Calculated properties

wurtzite beryllia, F_{O}–Li_{Be} complex, charge 0, atom: Li with 3 O at 1.79 to 1.80 Å and 1 F at 1.85 Å, part of the defect / DFT-r2SCAN / Bader charge of Li (ground state) 0.82 e
Li_i in amorphous HfSiO₄, in the +1 charge state, mean over the most stable site of each cell / DFT-r2SCAN (remark: a learned potential made the glass) / Bader charge of Li 0.93 e / net spin moment 0.0 μB